DFT results

Calculations on the reaction [C2H3O2]* + RuCpEt(CO)2 → [C2H3O2]Ru(C5H5)Et(CO)* + CO (RuCpEt(CO)2 = dicarbonyl(cyclopentadienyl)(ethyl)ruthenium) at a full inhibitor layer of acetic acid (bound by AcOH + NH2* → C2H3O2* + NH3; 4.3 per nm²), less one molecule per cell, on amorphous Si3N4 with 4.3 NH2 and 4.3 NH per nm² (1.16 nm² cell, gas at 10 Pa) with transition-state theory on optB88-vdW//r2SCAN+rVV10 (remark: not checked against measurements; an unconfirmed saddle; its edge-sharing tetrahedra may be unusually reactive; one patch of a glass that a learned potential made; the slab has a lower form; with estimated vibrations) yield a common logarithm of the net per-site reaction rate in s⁻¹ at 150 °C, competition from other reactions ignored of -21.5, a common logarithm of the net per-site reaction rate in s⁻¹ at 250 °C, competition from other reactions ignored of -17.9 and a common logarithm of the net per-site reaction rate in s⁻¹ at 350 °C, competition from other reactions ignored of -15.5.
Calculations on the reaction Ru(tmm)(CO)3 → C7H5O3Ru* + H* (by C-H scission; Ru(tmm)(CO)3 = tricarbonyl(trimethylenemethane)ruthenium) at a full inhibitor layer of butanethiol (bound by BuSH → C4H9S* + ½ H2; 5.9 per nm²), less one molecule per cell, on bare Mo(110) slab (1.54 nm² cell, gas at 10 Pa) with transition-state theory on optB88-vdW//r2SCAN+rVV10 (remark: not checked against measurements; an unconfirmed saddle; assumes that the H is carried off; with estimated vibrations) yield a common logarithm of the net per-site reaction rate in s⁻¹ at 150 °C, competition from other reactions ignored of -7.7, a common logarithm of the net per-site reaction rate in s⁻¹ at 250 °C, competition from other reactions ignored of -6.8 and a common logarithm of the net per-site reaction rate in s⁻¹ at 350 °C, competition from other reactions ignored of -6.2.
Calculations on the reaction [C6H6N]* + GaMe3 → Me* + [C6H6N]GaMe2 (GaMe3 = trimethylgallium) at a full inhibitor layer of aniline (bound by aniline + OH* → C6H6N* + H2O; 4.5 per nm²) on amorphous Al2O3 surface with an OH density of 7.2 nm⁻² (1.11 nm² cell, gas at 10 Pa) with transition-state theory on ωB97M-V//r2SCAN+rVV10 (remark: not checked against measurements; from a constrained structure, not a true saddle; one patch of a glass that a learned potential made; the slab has a lower form; with estimated vibrations) yield a common logarithm of the net per-site reaction rate in s⁻¹ at 150 °C, competition from other reactions ignored of -27.4, a common logarithm of the net per-site reaction rate in s⁻¹ at 250 °C, competition from other reactions ignored of -22.8 and a common logarithm of the net per-site reaction rate in s⁻¹ at 350 °C, competition from other reactions ignored of -19.7.
With transition-state theory on ωB97M-V//r2SCAN+rVV10, we obtain for the reaction O-H* + AlCl3 → O-AlCl2* + HCl at a full inhibitor layer of (dimethylamino)trimethylsilane (bound by SiMe3(NMe2) + H* → SiC3H9* + C2H7N; 2.8 per nm²), less one molecule per cell, on amorphous SiO2 with 4.1 OH per nm² (1.45 nm² cell, gas at 10 Pa) (remark: not checked against measurements; one patch of a glass that a learned potential made; the slab has a lower form; with estimated vibrations) a common logarithm of the net per-site reaction rate in s⁻¹ at 150 °C, competition from other reactions ignored of 4.2, a common logarithm of the net per-site reaction rate in s⁻¹ at 250 °C, competition from other reactions ignored of 4.3 and a common logarithm of the net per-site reaction rate in s⁻¹ at 350 °C, competition from other reactions ignored of 4.3.
Calculations on the reaction Hf(NMe2)4 → HfC8H24N4(H)* (in which the surface's O-H bond parts, with what it took from the surface in brackets; Hf(NMe2)4 = tetrakis(dimethylamido)hafnium) at a full inhibitor layer of pyrrole (bound by pyrrole + OH* → C4H4N* + H2O; 3.3 per nm²) on amorphous HfO2 surface with an OH density of 6.7 nm⁻² (1.19 nm² cell, gas at 10 Pa) with transition-state theory on HSE06-D3(BJ)//r2SCAN+rVV10 (remark: not checked against measurements; from a constrained structure, not a true saddle; one patch of a glass that a learned potential made; the product can fall back, so it assumes a further step that takes 1 s; the top may be a constrained point on the way into the layer; with estimated vibrations) yield a common logarithm of the net per-site reaction rate in s⁻¹ at 150 °C, competition from other reactions ignored of -2.4, a common logarithm of the net per-site reaction rate in s⁻¹ at 250 °C, competition from other reactions ignored of -5.9 and a common logarithm of the net per-site reaction rate in s⁻¹ at 350 °C, competition from other reactions ignored of -8.3.
With transition-state theory on r2SCAN+rVV10, we obtain for the reaction Hf(NMe2)4 → Hf(NMe2)3* + NMe2* (Hf(NMe2)4 = tetrakis(dimethylamido)hafnium) at a full inhibitor layer of acetylacetone (enol) (bound by Hacac → C5H7O2* + ½ H2; 2.5 per nm²), less one molecule per cell, on bare Ru(0001) (1.57 nm² cell, gas at 10 Pa) (remark: not checked against measurements; from a constrained structure, not a true saddle; other bonds change too; the inhibitors move aside, over an unknown barrier; the product can fall back, so it assumes a further step that takes 1 s; with estimated vibrations) a common logarithm of the net per-site reaction rate in s⁻¹ at 150 °C, competition from other reactions ignored of -20.9, a common logarithm of the net per-site reaction rate in s⁻¹ at 250 °C, competition from other reactions ignored of -20.7 and a common logarithm of the net per-site reaction rate in s⁻¹ at 350 °C, competition from other reactions ignored of -20.6.
Calculations on the reaction [CH2O]* + HfI4 → I* + [CH2O]HfI3* at a full inhibitor layer of trimethoxy(propyl)silane (bound by Si(nPr)(OMe)3 → SiC5H13O2* + CH2O* + ½ H2; 2.0 per nm²) on bare W(110) slab (1.48 nm² cell, gas at 10 Pa) with transition-state theory on optB88-vdW//r2SCAN+rVV10 (remark: not checked against measurements; from a constrained structure, not a true saddle; the product can fall back, so it assumes a further step that takes 1 s; the true top may be higher; with estimated vibrations) yield a common logarithm of the net per-site reaction rate in s⁻¹ at 150 °C, competition from other reactions ignored of -2.2, a common logarithm of the net per-site reaction rate in s⁻¹ at 250 °C, competition from other reactions ignored of -2.4 and a common logarithm of the net per-site reaction rate in s⁻¹ at 350 °C, competition from other reactions ignored of -3.8.
Calculations on the reaction MoO2Cl2 → MoO2Cl* + Cl* at a full inhibitor layer of acetylacetone (enol) (bound by Hacac → C5H7O2* + ½ H2; 2.7 per nm²) on bare Cu(111) slab (1.48 nm² cell, gas at 10 Pa) with transition-state theory on optB88-vdW//r2SCAN+rVV10 (remark: not checked against measurements; from a constrained structure, not a true saddle; the adsorbed precursor is ionized, so this holds only at about one per cell; the inhibitors move aside, over an unknown barrier; the product can fall back, so it assumes a further step that takes 1 s; the top may be a constrained point on the way into the layer; with estimated vibrations) yield a common logarithm of the net per-site reaction rate in s⁻¹ at 250 °C, competition from other reactions ignored of 0.6, a common logarithm of the net per-site reaction rate in s⁻¹ at 400 °C, competition from other reactions ignored of -2.4 and a common logarithm of the net per-site reaction rate in s⁻¹ at 550 °C, competition from other reactions ignored of -4.3.